First-principles data

GGA-PBEsol predicts that YbAu<sub>3</sub> in #59 has a bulk modulus of 110 GPa.